HSE06+D3(BJ) predicts that AlGaMgO4 (space group R3m) has a theoretical widest gap near the Fermi level of 4.435 eV and a theoretical gap between filled and empty levels of 4.435 eV.

PET-OMat-S (machine-learned potential) gives the (001) facet of gallium(III) antimonide (GaSb) (space group Pa-3) (film 7.5 angstroms in thickness) a surface energy of 0.32 J/m2.

Stillinger-Weber (force field) predicts that the HgZn3S4(010) surface (space group Cm) (film 9.8 angstroms in thickness) (remark: doubtful: the cell isn't fully relaxed) has a surface energy of 1.02 J/m2.

optB88-vdW gives the SiGe2N4(010) surface (space group P21/m) (film 6.0 angstroms in thickness) an ionization energy of 6.35 eV.

r²SCAN predicts that the tetragonal germanium oxide(101) surface (film 7.3 angstroms in thickness) has an ionization energy of 7.60 eV.

GGA-PBEsol predicts that the (001) facet of cadmium metastannate (CdSnO3) (space group C2/m) (film 21.6 angstroms in thickness) has an electron affinity of 6.56 eV.

DFT-LDA gives the Sc5N4P(001) surface (space group I4/m) (film 7.1 angstroms in thickness) a work function of 4.23 eV.

GGA-PBE gives the (010) surface of NaCuO2 (space group C2/m) (4.2 Å film) a surface energy of 1.97 J/m2.

GGA-PBEsol gives ZnCdAl4O8 (space group Amm2) a mean distance from Cd to its 6 nearest neighbours of 2.305 Å.

GGA-PBEsol predicts that Li4TaNb3O12 (space group R3) has a density of 5.375 g/cm³, a mean distance to the nearest neighbour of 1.923 Å, a lattice constant a of 5.132 Å, a lattice constant c of 27.61 Å, a mean distance from Ta to its 6 nearest neighbours of 1.996 Å and a mean distance from Nb to its 6 nearest neighbours of 1.995 Å.

r²SCAN predicts that the (11-20) facet of nickeline (nickel monoarsenide) (space group P63/mmc) (film 7.3 angstroms in thickness) has a density of states within about 0.4 eV of the Fermi level of 0.560 states/eV per atom.

GGA-PBE gives the (10-11) facet of cobalt monoaluminide (CoAl) (space group R-3m) (film 9.3 angstroms in thickness) a surface energy of 1.15 J/m2.